Relaxed structures from a DFT study of these cases, among others:
- the reaction O(surface) + 2 HF(g) → 2 F(surface) + H2O(g) on initially bare amorphous HfO2, after replacing 0.8 O per nm² by 2 F each
- the reaction O(surface) + F2(g) → 2 F(surface) + 1/2 O2(g) on initially bare amorphous HfO2, after replacing 0.8 O per nm² by 2 F each
- the reaction O(surface) + 2 HF(g) → 2 F(surface) + H2O(g) on initially bare amorphous HfO2, after replacing 2.5 O per nm² by 2 F each
- the reaction O(surface) + F2(g) → 2 F(surface) + 1/2 O2(g) on initially bare amorphous HfO2, after replacing 2.5 O per nm² by 2 F each
- the removal of one surface atom as HfF4(g) on initially bare amorphous HfO2, after replacing 2.5 O per nm² by 2 F each
- the reaction O(surface) + 2 HF(g) → 2 F(surface) + H2O(g) on initially bare amorphous HfO2, after replacing 5.0 O per nm² by 2 F each
- the reaction O(surface) + F2(g) → 2 F(surface) + 1/2 O2(g) on initially bare amorphous HfO2, after replacing 5.0 O per nm² by 2 F each
- the removal of one surface atom as HfF4(g) on initially bare amorphous HfO2, after replacing 5.0 O per nm² by 2 F each

They can include metastable forms and reference structures, such as a clean host or a free molecule. Learned potentials proposed many of the starting structures, and made any amorphous part.

The surface at one coverage (F2H6Hf28O58), relaxed in r2SCAN+rVV10 with the first 49 atoms held:
94
Lattice="11.0452 0 0 -0.3012 10.8186 0 0 0 31" pbc="T T F"
H 3.936 6.808 2
O 4.147 7.473 2.655
H 0.503 1.544 3.021
H 2.618 3.776 3.005
O 1.034 0.885 3.479
O 1.971 3.436 3.627
H 6.892 8.544 3.691
O 1.544 9.102 3.869
O 9.528 8.735 4.066
Hf 3.057 7.979 4.209
H 4.377 10.627 4.22
O 2.018 6.307 4.3
O 4.565 9.685 4.311
O 6.901 8.257 4.61
Hf -0.088 9.996 4.559
O 10.165 4.413 4.75
Hf 2.333 1.742 4.914
O 4.261 1.958 4.916
Hf 1.026 4.792 4.981
H 6.879 6.044 4.958
O 9.872 0.572 5.287
O 6.962 5.309 5.578
O 7.571 2.533 5.751
Hf 8.725 8.243 5.782
O 1.72 0.124 5.932
Hf 5.617 9.168 6.042
O 1.548 3.061 6.129
Hf 8.717 4.309 6.109
O 3.958 7.954 6.117
Hf 5.618 2.347 6.356
O 9.403 6.454 6.389
O 10.53 9.066 6.431
O 5.564 0.263 6.567
Hf 8.797 1.012 6.78
O 7.66 9.826 6.836
O 0.983 5.385 6.872
O 5.046 4.194 6.951
O 6.887 7.56 6.973
O 9.74 2.813 7.215
Hf 6.206 5.764 7.69
O 1.466 8.172 7.661
Hf 0.733 10.249 7.7
Hf -0.152 6.857 7.828
Hf 0.517 3.438 7.92
O 7.726 4.499 7.956
O 4.279 2.079 8.061
O 6.846 1.814 8.203
Hf 3.387 7.977 8.179
O 5.192 9.052 8.168
O 9.937 0.19 8.291
O 4.168 6.135 8.316
O 0.983 1.491 8.367
Hf 5.141 0.292 8.645
O 10.32 5.048 8.617
O 2.796 10.194 8.559
Hf 7.394 8.72 8.748
Hf 4.013 3.962 8.761
O 9.418 8.092 8.84
O 2.04 4.071 9.143
O 6.775 6.892 9.413
Hf 7.479 3.13 9.616
O 5.778 4.43 9.631
O 6.687 10.45 9.572
O 0.467 9.934 9.721
O 0.474 6.848 9.943
Hf 10.75 1.049 10.025
O -0.054 3.128 10.201
O 3.087 8.134 10.258
O 8.749 1.662 10.401
O 4.47 0.173 10.539
O 3.84 2.817 10.576
Hf 10.404 5.16 10.609
O 8.405 4.722 10.688
Hf 10.282 8.553 10.803
Hf 2.271 10.091 10.762
O 7.922 8.667 10.948
Hf 1.947 3.28 11.016
O 1.567 1.236 11.097
O 3.431 5.23 11.135
O 6.321 2.548 11.207
Hf 7.584 6.545 11.203
Hf 7.665 10.767 11.268
O 9.694 10.449 11.427
Hf 2.116 6.793 11.476
Hf 5.085 4.266 11.745
O 9.585 6.789 11.673
O 0.971 4.946 11.826
O 1.043 8.649 11.804
Hf 4.99 1.26 12.17
O 6.251 5.777 12.343
O 6.616 0.237 12.641
F 3.077 10.759 12.676
O 4.481 2.952 13.098
F 2.789 7.026 13.239

The surface at one coverage (F6H6Hf28O56), relaxed in r2SCAN+rVV10 with the first 49 atoms held:
96
Lattice="11.0452 0 0 -0.3012 10.8186 0 0 0 31" pbc="T T F"
H 3.936 6.808 2
O 4.147 7.473 2.655
H 0.503 1.544 3.021
H 2.618 3.776 3.005
O 1.034 0.885 3.479
O 1.971 3.436 3.627
H 6.892 8.544 3.691
O 1.544 9.102 3.869
O 9.528 8.735 4.066
Hf 3.057 7.979 4.209
H 4.377 10.627 4.22
O 2.018 6.307 4.3
O 4.565 9.685 4.311
O 6.901 8.257 4.61
Hf -0.088 9.996 4.559
O 10.165 4.413 4.75
Hf 2.333 1.742 4.914
O 4.261 1.958 4.916
Hf 1.026 4.792 4.981
H 6.879 6.044 4.958
O 9.872 0.572 5.287
O 6.962 5.309 5.578
O 7.571 2.533 5.751
Hf 8.725 8.243 5.782
O 1.72 0.124 5.932
Hf 5.617 9.168 6.042
O 1.548 3.061 6.129
Hf 8.717 4.309 6.109
O 3.958 7.954 6.117
Hf 5.618 2.347 6.356
O 9.403 6.454 6.389
O 10.53 9.066 6.431
O 5.564 0.263 6.567
Hf 8.797 1.012 6.78
O 7.66 9.826 6.836
O 0.983 5.385 6.872
O 5.046 4.194 6.951
O 6.887 7.56 6.973
O 9.74 2.813 7.215
Hf 6.206 5.764 7.69
O 1.466 8.172 7.661
Hf 0.733 10.249 7.7
Hf -0.152 6.857 7.828
Hf 0.517 3.438 7.92
O 7.726 4.499 7.956
O 4.279 2.079 8.061
O 6.846 1.814 8.203
Hf 3.387 7.977 8.179
O 5.192 9.052 8.168
O 9.944 0.183 8.273
O 4.169 6.14 8.349
O 0.971 1.495 8.355
O 10.3 5.044 8.625
O 2.764 10.197 8.587
Hf 5.162 0.326 8.653
Hf 7.382 8.708 8.743
Hf 4.045 3.967 8.819
O 9.397 8.095 8.837
O 2.05 4.071 9.176
O 6.753 6.878 9.41
O 6.71 10.461 9.505
Hf 7.403 3.17 9.605
O 5.795 4.382 9.629
O 0.416 9.895 9.733
O 0.423 6.852 9.935
Hf 10.741 1.06 10.006
O 3.015 8.094 10.244
O 8.808 1.764 10.342
O -0.046 3.141 10.261
O 3.821 2.72 10.549
O 4.458 0.086 10.559
Hf 10.312 5.134 10.614
O 8.316 4.721 10.794
Hf 10.137 8.605 10.785
Hf 2.227 10.107 10.761
O 6.414 1.88 10.945
O 7.855 8.68 10.919
O 1.551 1.187 11.041
Hf 1.924 3.305 11.11
Hf 7.802 0.207 11.182
Hf 7.5 6.594 11.221
O 3.315 5.173 11.285
Hf 1.94 6.844 11.389
O 9.531 10.507 11.369
O 9.511 6.821 11.641
O 0.867 5.017 11.849
Hf 4.666 1.59 11.906
O 0.988 8.617 11.857
O 6.106 6.281 12.535
F 3.357 0.068 12.655
F 6.45 0.17 12.722
F 2.947 2.798 12.876
F 5.389 3.416 12.855
Hf 4.493 5.267 12.886
F 3.188 6.965 13.063
F 4.05 5.034 14.722

The surface at one coverage (F12H6Hf28O53), relaxed in r2SCAN+rVV10 with the first 49 atoms held:
99
Lattice="11.0452 0 0 -0.3012 10.8186 0 0 0 31" pbc="T T F"
H 3.936 6.808 2
O 4.147 7.473 2.655
H 0.503 1.544 3.021
H 2.618 3.776 3.005
O 1.034 0.885 3.479
O 1.971 3.436 3.627
H 6.892 8.544 3.691
O 1.544 9.102 3.869
O 9.528 8.735 4.066
Hf 3.057 7.979 4.209
H 4.377 10.627 4.22
O 2.018 6.307 4.3
O 4.565 9.685 4.311
O 6.901 8.257 4.61
Hf -0.088 9.996 4.559
O 10.165 4.413 4.75
Hf 2.333 1.742 4.914
O 4.261 1.958 4.916
Hf 1.026 4.792 4.981
H 6.879 6.044 4.958
O 9.872 0.572 5.287
O 6.962 5.309 5.578
O 7.571 2.533 5.751
Hf 8.725 8.243 5.782
O 1.72 0.124 5.932
Hf 5.617 9.168 6.042
O 1.548 3.061 6.129
Hf 8.717 4.309 6.109
O 3.958 7.954 6.117
Hf 5.618 2.347 6.356
O 9.403 6.454 6.389
O 10.53 9.066 6.431
O 5.564 0.263 6.567
Hf 8.797 1.012 6.78
O 7.66 9.826 6.836
O 0.983 5.385 6.872
O 5.046 4.194 6.951
O 6.887 7.56 6.973
O 9.74 2.813 7.215
Hf 6.206 5.764 7.69
O 1.466 8.172 7.661
Hf 0.733 10.249 7.7
Hf -0.152 6.857 7.828
Hf 0.517 3.438 7.92
O 7.726 4.499 7.956
O 4.279 2.079 8.061
O 6.846 1.814 8.203
Hf 3.387 7.977 8.179
O 5.192 9.052 8.168
O 10.003 0.185 8.223
O 4.208 6.145 8.346
O 1.017 1.5 8.391
O 10.297 5.028 8.631
O 2.79 10.195 8.624
Hf 5.22 0.329 8.656
Hf 4.004 3.971 8.779
O 9.415 8.125 8.78
Hf 7.357 8.718 8.804
O 2.026 4.062 9.177
O 6.909 6.784 9.389
Hf 7.507 3.167 9.57
O 6.622 10.456 9.629
O 5.752 4.259 9.749
O 0.424 9.874 9.72
O 0.405 6.841 9.926
Hf 10.741 1.029 9.992
O 8.826 1.736 10.22
O 2.96 8.097 10.202
O -0.054 3.105 10.284
O 3.787 2.784 10.512
F 4.395 0.161 10.582
Hf 10.308 5.112 10.62
Hf 10.081 8.553 10.741
Hf 2.194 10.056 10.72
O 8.321 4.692 10.796
O 7.912 8.613 10.866
F 3.412 5.374 10.953
O 1.577 1.129 11.143
O 6.507 2.103 11.107
Hf 1.922 3.199 11.103
Hf 7.409 6.582 11.314
F 5.369 7.498 11.28
O 9.543 10.478 11.283
Hf 7.871 0.326 11.374
Hf 1.921 6.842 11.383
O 9.457 6.769 11.617
O 0.961 5.017 11.782
O 0.945 8.567 11.831
Hf 5.161 3.364 11.855
F 6.113 5.142 12.292
F 5.987 10.063 12.435
F 3.357 9.678 12.528
F 3.105 3.459 12.769
F 3.323 7.153 12.953
Hf 4.938 8.465 13.008
F 8.175 0.979 13.145
F 6.799 7.494 13.181
F 5.412 2.557 13.553
F 4.911 8.489 14.884

The surface at one coverage (F18H6Hf28O50), relaxed in r2SCAN+rVV10 with the first 49 atoms held:
102
Lattice="11.0452 0 0 -0.3012 10.8186 0 0 0 31" pbc="T T F"
H 3.936 6.808 2
O 4.147 7.473 2.655
H 0.503 1.544 3.021
H 2.618 3.776 3.005
O 1.034 0.885 3.479
O 1.971 3.436 3.627
H 6.892 8.544 3.691
O 1.544 9.102 3.869
O 9.528 8.735 4.066
Hf 3.057 7.979 4.209
H 4.377 10.627 4.22
O 2.018 6.307 4.3
O 4.565 9.685 4.311
O 6.901 8.257 4.61
Hf -0.088 9.996 4.559
O 10.165 4.413 4.75
Hf 2.333 1.742 4.914
O 4.261 1.958 4.916
Hf 1.026 4.792 4.981
H 6.879 6.044 4.958
O 9.872 0.572 5.287
O 6.962 5.309 5.578
O 7.571 2.533 5.751
Hf 8.725 8.243 5.782
O 1.72 0.124 5.932
Hf 5.617 9.168 6.042
O 1.548 3.061 6.129
Hf 8.717 4.309 6.109
O 3.958 7.954 6.117
Hf 5.618 2.347 6.356
O 9.403 6.454 6.389
O 10.53 9.066 6.431
O 5.564 0.263 6.567
Hf 8.797 1.012 6.78
O 7.66 9.826 6.836
O 0.983 5.385 6.872
O 5.046 4.194 6.951
O 6.887 7.56 6.973
O 9.74 2.813 7.215
Hf 6.206 5.764 7.69
O 1.466 8.172 7.661
Hf 0.733 10.249 7.7
Hf -0.152 6.857 7.828
Hf 0.517 3.438 7.92
O 7.726 4.499 7.956
O 4.279 2.079 8.061
O 6.846 1.814 8.203
Hf 3.387 7.977 8.179
O 5.192 9.052 8.168
O 10.02 0.202 8.223
O 1.047 1.531 8.399
O 4.217 6.119 8.351
O 2.827 10.126 8.541
O 10.302 5.002 8.6
Hf 5.217 0.309 8.688
Hf 4.034 3.958 8.801
O 9.432 8.12 8.764
Hf 7.35 8.68 8.8
F 2.049 4.45 8.923
O 6.837 6.819 9.451
Hf 7.465 3.198 9.582
O 6.678 10.453 9.564
O 5.718 4.161 9.727
O 0.484 9.917 9.71
O 0.472 6.825 9.867
Hf 10.695 1.067 9.955
O 8.792 1.716 10.245
O 3.05 8.092 10.239
O 0.161 3.131 10.266
O 4.266 0.425 10.504
F 3.173 2.92 10.498
Hf 10.343 5.099 10.58
Hf 2.342 9.979 10.647
O 8.394 4.655 10.73
Hf 10.155 8.563 10.705
F 3.475 5.371 10.949
O 7.984 8.706 10.858
F 1.457 1.018 11.149
F 6.414 1.803 11.078
Hf 7.98 0.061 11.335
O 9.685 10.488 11.305
Hf 7.518 6.588 11.45
Hf 1.906 6.884 11.416
O 9.576 6.774 11.521
O 0.938 5.083 11.818
F 5.387 6.842 11.768
O 0.972 8.563 11.815
Hf 1.633 3.14 11.918
F 5.847 10.301 12.178
Hf 4.829 1.078 12.434
F 3.166 10.206 12.541
F 5.009 3.185 12.567
F 6.67 4.993 12.565
Hf 4.653 5.231 12.817
F 2.949 1.806 12.867
F 8.032 1.014 12.997
F 0.213 2.522 13.001
F 3.148 6.763 13.024
F 2.853 4.225 13.203
F 7.513 7.423 13.173
F 5.201 0.852 14.261
F 4.905 5.497 14.64

The surface at one coverage (F24H6Hf28O47), relaxed in r2SCAN+rVV10 with the first 49 atoms held:
105
Lattice="11.0452 0 0 -0.3012 10.8186 0 0 0 31" pbc="T T F"
H 3.936 6.808 2
O 4.147 7.473 2.655
H 0.503 1.544 3.021
H 2.618 3.776 3.005
O 1.034 0.885 3.479
O 1.971 3.436 3.627
H 6.892 8.544 3.691
O 1.544 9.102 3.869
O 9.528 8.735 4.066
Hf 3.057 7.979 4.209
H 4.377 10.627 4.22
O 2.018 6.307 4.3
O 4.565 9.685 4.311
O 6.901 8.257 4.61
Hf -0.088 9.996 4.559
O 10.165 4.413 4.75
Hf 2.333 1.742 4.914
O 4.261 1.958 4.916
Hf 1.026 4.792 4.981
H 6.879 6.044 4.958
O 9.872 0.572 5.287
O 6.962 5.309 5.578
O 7.571 2.533 5.751
Hf 8.725 8.243 5.782
O 1.72 0.124 5.932
Hf 5.617 9.168 6.042
O 1.548 3.061 6.129
Hf 8.717 4.309 6.109
O 3.958 7.954 6.117
Hf 5.618 2.347 6.356
O 9.403 6.454 6.389
O 10.53 9.066 6.431
O 5.564 0.263 6.567
Hf 8.797 1.012 6.78
O 7.66 9.826 6.836
O 0.983 5.385 6.872
O 5.046 4.194 6.951
O 6.887 7.56 6.973
O 9.74 2.813 7.215
Hf 6.206 5.764 7.69
O 1.466 8.172 7.661
Hf 0.733 10.249 7.7
Hf -0.152 6.857 7.828
Hf 0.517 3.438 7.92
O 7.726 4.499 7.956
O 4.279 2.079 8.061
O 6.846 1.814 8.203
Hf 3.387 7.977 8.179
O 5.192 9.052 8.168
O 9.989 0.183 8.249
O 1.065 1.436 8.319
O 4.209 6.152 8.317
O 2.82 10.221 8.554
Hf 5.155 0.334 8.665
O 10.337 5.028 8.682
O 9.41 8.079 8.735
Hf 4.011 3.987 8.813
F 2.08 4.547 8.85
Hf 7.404 8.671 8.77
O 6.869 6.823 9.424
Hf 7.378 3.256 9.54
F 6.706 10.455 9.547
O 5.726 4.364 9.637
O 0.397 9.84 9.81
Hf 10.819 1.089 9.936
O 0.458 6.894 9.941
F 8.972 2.062 10.037
O 0.291 3.082 9.97
O 2.975 8.15 10.196
F 3.204 2.99 10.474
O 4.424 0.349 10.556
O 8.311 4.645 10.718
Hf 10.371 4.871 10.708
Hf 10.173 8.383 10.718
Hf 2.357 10.182 10.705
F 6.274 2.013 10.771
O 8.046 8.595 10.795
F 3.635 5.417 10.858
O 1.38 0.985 11.218
F 9.26 10.781 11.224
Hf 7.534 6.505 11.348
Hf 2.084 6.719 11.308
O 1.166 4.981 11.645
O 9.569 6.616 11.552
F 5.455 6.752 11.757
Hf 1.629 2.896 12.048
F 1.01 8.368 11.965
F 5.838 9.855 12.145
F 10.464 3.318 12.154
Hf 5.261 1.016 12.387
F 3.136 9.916 12.482
F 7.455 0.954 12.645
F 3.377 1.692 12.622
Hf 7.842 9.829 12.633
F 9.768 9.011 12.673
F 5.394 3.167 12.762
F 6.859 5.173 12.807
Hf 4.773 5.146 12.889
F 3.2 6.662 12.997
F 7.408 7.814 13.029
F 3.065 4.089 13.076
F 1.135 2.398 13.787
F 5.286 0.573 14.212
F 8.039 9.989 14.484
F 4.931 5.51 14.698
